Computed values

DFT (r2SCAN) predicts that Ta2Ru2NdSrBa2O12 (P42/nnm) has a volume of 13 Å³/atom.